Simulation summary

Calculations on the Ca–Hf complex (Ca_Al–Hf_Al) in α-Al2O3 (R-3c, #167) (charge +1, spin 1/2, about C1 symmetry, nucleus: Al with 6 O at 1.84 to 1.97 Å, 1.87 Å from the atom with the most spin) with HSE06 (remark: the isotropic part lacks core polarization) yield a ²⁷Al isotropic hyperfine coupling constant of -11.3 MHz and a b(²⁷Al) = (A∥ − A_iso)/2 of 0.75 MHz.

With rev-vdW-DF2//r2SCAN+rVV10, we obtain for the reaction AlCl3(g) + H* → AlCl2* + HCl(g) (exchange with a surface group; the molecule's Cl atom bonds to the surface group's H atom, and the rest of the molecule stays on the surface) at a surface N atom on H-covered GaN(000-1) surface (θ_H = 0.75 ML, cell area 1.05 nm²) (remark: not checked against measurements) an adsorption energy before reaction (negative if bound) of -3.25 eV and a net reaction energy including product desorption, from separated reactants to separated products of -0.47 eV.